Q: What does RPBE//rev-vdW-DF2 give for the reaction Ru(EtCp)(dmpd)* → Ru(CH3C(CH)CHC(CH2)CH3)(EtCp)* + H* on Ru(0001) precovered with 10.1 H per nm² (1.59 nm² cell, dmpd: 2,4-dimethylpentadienyl) (remark: the search may have missed a lower arrangement of the layer; the reactant is unbound in this method, so this means little)?
A: The forward activation barrier from the adsorbed reactant is 1.68 eV.

Q: What does RPBE//rev-vdW-DF2 give for the decomposition of surface-bound CF4 to surface-bound CF3 and fluorine adatom on Ir(111)?
A: The forward activation barrier from the adsorbed reactant is 2.21 eV and the saddle-point energy with respect to the gaseous reactant is 2.30 eV.

Task: estimate the rev-vdW-DF2 result for the reaction AlH* → Al* + H* on Al-terminated θ-CuAl2(001) (remark: this method missed its lab check).
Answer: forward activation barrier from the adsorbed reactant 0.43 eV

Task: estimate the optB88-vdW//rev-vdW-DF2 result for the reaction Mo((CH3)3CN)(N(CH3)2)* → Mo(N(CH3)2)* + (CH3)3CN* on Mo(111) (remark: the same calculation in rev-vdW-DF2 missed its lab check).
Answer: forward activation barrier from the adsorbed reactant 1.23 eV